| formula | symmetry | case | theory | remark | result |
|---|---|---|---|---|---|
| formation of Nb(SiF2I)I4 from NbI5 and SiF2 via gas-phase insertion | - | - | collision theory for hard spheres 5 Å across | not checked against measurements; no saddle was found, and the real rate may be far lower; may be far slower at low pressure | common logarithm of an upper bound on the second-order rate coefficient in cm³ molecule⁻¹ s⁻¹ at 100 °C in the infinite-pressure limit -9.5; common logarithm of an upper bound on the second-order rate coefficient in cm³ molecule⁻¹ s⁻¹ at 200 °C in the infinite-pressure limit -9.5; common logarithm of an upper bound on the second-order rate coefficient in cm³ molecule⁻¹ s⁻¹ at 300 °C in the infinite-pressure limit -9.5; common logarithm of an upper bound on the second-order rate coefficient in cm³ molecule⁻¹ s⁻¹ at 400 °C in the infinite-pressure limit -9.4 |
| intermetallic Sc3MgRu2 | P4/mmm | - | DFT-r2SCAN | not checked against measurements | fraction of the Fermi surface area on open sheets 88 %; closed hole pocket share of the Fermi surface area 12 % |
| InGaZnO4 (IGZO) | P2/m | Hf–vacancy defect pair (Hf_In–V_In), Ga and Zn ordered in rows, charge -2, on the In site with 6 O at 2.15 to 2.21 Å and the In site with 6 O at 2.17 to 2.23 Å, atom: O with 1 Zn at 1.92 Å, 1 Hf at 1.97 Å and 1 In at 2.13 Å, 2.0 Å from the defect | PBEsol ΔSCF on r2SCAN geometries | such values missed their lab check | ΔE_B(O 1s) relative to the same site in the perfect lattice -0.94 eV; ΔE_B(O 1s) relative to the perfect-crystal O site average -1.17 eV |
| OH-terminated amorphous SiO2 (4.1 OH nm⁻²) | - | reaction O-H* + Ru(acac)3 → O-Ru(acac)2* + Hacac (Ru(acac)3 = tris(acetylacetonato)ruthenium) at a full inhibitor layer of bis(dimethylamino)dimethylsilane (bound by SiMe2(NMe2)2 + H* → SiC4H12N* + C2H7N; 2.1 per nm²), lateral cell area 1.45 nm², under 10 Pa of gas | transition-state theory on optB88-vdW//r2SCAN+rVV10 | not checked against measurements; one patch of a glass that a learned potential made; the slab has a lower form; with estimated vibrations | log10(k_−1/s⁻¹) for the reverse step at 250 °C 7.0; log10 of the reactive sticking coefficient at 250 °C -27.9 |
| gas-phase dissociative ionization e⁻ + Si(OEt) → Si + OEt⁺ (rearranged) + 2 e⁻ | - | - | CCSD(T)//ωB97X-D3(BJ) | not checked against measurements | thermodynamic threshold energy at 0 K 10.86 eV |
| 3-atom Au cluster on hydroxylated α-Al2O3(0001), with 15.3 bridging OH per nm² | - | not reacted with the substrate | r2SCAN+rVV10 | this method missed its lab check; may include a change of the surface itself; the flat form isn't level | energy of the heaped or upright form less the flat-lying form -0.54 eV |
| the gas-phase dissociation SiF3(hfac)⁺ (rearranged) → SiF2(hfac)⁺ + F | - | hfac: hexafluoroacetylacetonato | ωB97M-V//ωB97X-D3(BJ) | not checked against measurements | 0 K dissociation energy 1.98 eV |
| the gas-phase reaction Al2(CH3)6 → 2 Al(CH3)3 | - | - | ωB97M(2)//PBE0-D3(BJ) | not checked against measurements | ΔH_diss(298 K) 82.2 kJ mol⁻¹ |
| gas-phase reaction Hf(CF3)Cl3⁻ → Hf(CF3)Cl2 + Cl⁻ | - | - | ωB97M-V//ωB97X-D3(BJ) | not checked against measurements | 0 K dissociation energy 3.42 eV |
| the reaction MoO2(HBr)(NH)Br* → MoO2(NH)Br* + HBr* on Mo/N-terminated β-Mo2N(001) | - | - | rev-vdW-DF2 | this method puts whole depositions too far uphill; the program warned about an electronic state | reaction energy E_rxn, non-interacting separate adsorbates -0.30 eV |
| gaseous SiOClBr | - | name: bromochlorooxosilicon | r2SCAN-D4//ωB97X-D3(BJ) | this method's mean absolute error is over its lab check's limit | vertical ionization energy 10.71 eV |
| monoclinic (P21/c) HfO2 with La on 6.25% of the cation sites and Ta on 6.25% of the cation sites | - | stress-free, one quasi-random Hf28La2Ta2O64 cell | DFT-HSE06 | - | ⟨ε^S⟩, static relative permittivity 18.8; smallest principal static relative permittivity, strain-clamped 15.5; intermediate principal value of the clamped static dielectric tensor 19.4; highest principal static k value at fixed strain 21.5 |
| gas-phase reaction Sb(vinyl)Cl2 → SbCl2 + vinyl | - | - | PBE0-D3(BJ) | not checked against measurements | enthalpy of bond dissociation at 298 K 268.7 kJ mol⁻¹; ΔS of reaction at T = 298 K and p = 1 bar 173 J/(mol K) |
| gas-phase dissociative ionization e⁻ + GaEt3 → GaEt2 + C2H5⁺ + 2 e⁻ | - | - | CCSD(T)//ωB97X-D3(BJ) | not checked against measurements | thermodynamic threshold energy at 0 K 11.15 eV |
| fragmentation of Ir(111)-bound SiHOC(CF3)(CHC(CF3)(O)) into SiH and hexafluoroacetylacetonate (hfac) adsorbates | - | hfac: hexafluoroacetylacetonate | rev-vdW-DF2 | - | transition-state O–Si bond length for the bond being broken 2.41 Å; rigid-slab imaginary frequency at the first-order saddle point, given as a positive number 182 cm^-1; net atomic Bader charges summed over the adsorbate in the transition state 0.28 e; ZPVE correction to the forward barrier height -0.01 eV |
| amorphous ternary oxide containing indium and zinc in a mole ratio of 1 to 1 | - | In atom (bonded to 5 O; 3.34 Å from the defect) at interstitial H (charge -1; as a hydroxyl; nearest metals In at 2.3 Å, In at 2.7 Å, Zn at 2.8 Å, In at 2.8 Å and Zn at 3.0 Å) | LAK on r2SCAN geometries | such values missed their lab check, which had only other elements; a learned potential made the glass; it may ionize in a larger cell; metals trap two of the electrons, and in HSE06 such forms are almost never as stable as charge +1; includes a lasting rearrangement of the glass | C_Q(¹¹⁵In) 226 MHz |
| Cu (copper) | Fm-3m | isolated [100] nanowire with a diameter of 0.92 nm, made, 21 atoms/cell | DFT-r2SCAN | - | density of states at the Fermi level 0.385 states/(eV atom) |
| the gas-phase dissociative electron attachment e⁻ + TeH(SH) → Te(SH)⁻ + H | - | - | PBE0-D3(BJ)//ωB97X-D3(BJ) | not checked against measurements | thermodynamic threshold energy at 0 K 0.54 eV |
| HfZrO4 (HZO) | Pc | H–H defect pair (H_i–H_i), polar orthorhombic phase, Hf and Zr in alternate (001) planes, charge -1, spin 1/2, about C1 symmetry, nucleus: O with 1 H at 2.13 Å, 2 Hf at 2.13 to 2.20 Å and 2 Zr at 2.13 to 2.33 Å, 4.6 Å from the atom with the most spin | DFT-HSE06 | this charge is never the stable one | ¹⁷O A_iso -16.6 MHz; ¹⁷O anisotropic HFCC A_aniso (A∥ = A_iso + 2A_aniso) -5.54 MHz; ¹⁷O quadrupolar coupling constant C_Q -1.05 MHz; η 0.75; ∫(ρ↑ − ρ↓) dV over the atom's Voronoi cell 0.036 electrons; s-orbital spin population in the atom's PAW sphere 0.002 electrons |
| gas-phase reaction [AlCl2(OEt)]2 → 2 AlCl2(OEt) | - | - | a collision-limit estimate on ωB97M(2)//PBE0-D3(BJ) | not checked against measurements | upper bound on log10(k∞/s⁻¹) at 200 °C -11.2; upper bound on log10(k∞/s⁻¹) at 300 °C -5.5; upper bound on log10(k∞/s⁻¹) at 400 °C -1.5 |
| AlN(0001) surface terminated by NH2 on three quarters of the top Al and by NH3 on the remaining quarter | - | reaction N-H* + HfCp(NMe2)3 → N-Hf(NMe2)3* + CpH (HfCp(NMe2)3 = (cyclopentadienyl)tris(dimethylamido)hafnium), simulation cell cross-section 1.00 nm² | optB88-vdW//r2SCAN+rVV10 | not checked against measurements; other bonds change too; the gaseous product is hardly bound there; the polar slab has an unscreened field | reaction energy from the separated reactants to the adsorbed products 0.49 eV |
| Zr3O | P6322 | - | r2SCAN + Boltzmann transport with electron-phonon scattering | this method missed its lab check on Hall coefficients for a constant mean free path; so anisotropic that a polycrystal's value can lie far from the mean | initial slope dρ_H/dB of the ordinary Hall resistivity for B ∥ a at 295 K (negative if electron-like) 0.651 ×10⁻¹⁰ m³/C; ordinary Hall resistivity per unit field ρ_H/B at 295 K for weak B along c (negative for electron-like conduction) 13.4 ×10⁻¹⁰ m³/C; ordinary R_H at 295 K (low-field limit, directional average, negative if electron-like) 4.91 ×10⁻¹⁰ m³/C; lattice-scattering-limited Hall mobility at 295 K based on averages over directions 4.2 cm²/(V s) |
| single gas-phase pair of neutral Ne and Ge atoms | - | zero of energy at infinitely separated atoms, lowest electronic state obtained | scalar-relativistic ωB97M-V | not checked against measurements | pair potential V(r) at r = 1.6 Å 3.430 eV; pair potential V(r) at r = 1.8 Å 1.573 eV; pair potential V(r) at r = 2 Å 0.717 eV; pair potential V(r) at r = 2.2 Å 0.312 eV; pair potential V(r) at r = 2.4 Å 0.122 eV; pair potential V(r) at r = 2.6 Å 0.037 eV |
| W3 cluster on H-terminated Si(110) (one H per top Si atom) | - | most stable isomer identified, with any surface reaction | r2SCAN+rVV10 | it reacts with the surface, and a lower structure may well be missing | shortest W-W distance in the cluster 2.41 Å; closest contact with a surface H atom 1.72 Å; sum of the Hirshfeld spin moments of the cluster atoms 0.9 μ_B; E_adh (vs. isolated cluster at its as-adsorbed geometry, positive if bound) 10.43 eV |